DFT results

Q: What does HSE06 hybrid DFT give for a (110)-oriented surface of Pt2Ni8Ga (space group C2/m) (6.9 Å thick film) (remark: doubtful: it includes the strain energy of another functional's geometry)?
A: The surface energy is 1.7 J/m^2.

Q: What does HSE06 hybrid DFT give for a (100)-oriented surface of MgZn2S2Se (space group Imm2) (3.9 Å thick film)?
A: The E_vac − E_CBM is 3.0 eV.

Q: What does HSE06+D3 give for a two-dimensional (2D) nanosheet of α-MgCl2 (4-layer slab)?
A: The cleavage energy is 0.2 J/m^2.

Task: estimate the DFT (PBEsol) result for Y2AuSi2 (space group P4/mbm).
Answer: average DOS within approximately ±0.2 eV of the Fermi level 0.578 states/eV per atom